Computed values

| crystal | space group | system | method | remark | ¹¹⁵In isotropic hyperfine constant [MHz] | b(¹¹⁵In) (A∥ = a + 2b) [MHz] |
|---|---|---|---|---|---|---|
| bixbyite In2O3 | Ia-3 | W on In's site next to a vacancy of In, charge +1, spin 1/2, on the In site with 6 O at a mean 2.18 Å and the In site with 6 O at a mean 2.19 Å, about C1 symmetry, nucleus: In with 6 O at 2.10 to 2.27 Å, 2.22 Å from the atom with the most spin | r2SCAN on HSE06 geometries | this charge is never the stable one; the isotropic part lacks core polarization | -80.3 | -2.74 |